compound & system & theory & remark & gas-phase electronic contribution to the activation free energy at 25 °C [kJ mol⁻¹] & continuum solvation correction ΔΔG_solv to the free-energy barrier at 25 °C [kJ mol⁻¹] & ΔZPVE term in ΔG‡ (25 °C) [kJ mol⁻¹] & thermal enthalpy correction to ΔG‡ (excluding ZPE) at 25 °C [kJ mol⁻¹] & entropic barrier −TΔS‡ at 25 °C [kJ mol⁻¹] \\
\hline
the aqueous cleavage of the Ga-As bond of Ga(OH)2(H2O)-AsH2 (a cluster model of GaAs) by H3PO4 & no further explicit waters, etchant at 1 mol/L, a path on which the metal first binds the new group & ωB97M-V/SMD//B3LYP-D4 & this method missed its lab check; the metal has fewer neighbors than in many solids, so may react far more easily than its film; the metal may hold too few waters; ωB97M-V's barriers on metals are below measured ones & 121.2 & -34.2 & -14.8 & -1.3 & 3.3 \\